DFT results

Task: estimate the DFT (r2SCAN) result for a missing B atom paired with a S atom occupying a N lattice site ($\mathrm{v_{B}}$–$\mathrm{S_{N}}$) in zinc-blende BN (defect charge of -2) (remark: such values missed their lab check, which had only other elements).
Answer: initial-state E$_{B}$(defective) − E$_{B}$(pristine) for B 1s, averaged over 3 atoms 2.2 Å from the defect center -1.54 eV, initial-state E$_{B}$(defective) − E$_{B}$(pristine) for B 1s, averaged over 6 atoms 2.6 Å from the defect center -1.62 eV and initial-state E$_{B}$(defective) − E$_{B}$(pristine) for B 1s, averaged over 3 atoms 3.1 Å from the defect center -1.72 eV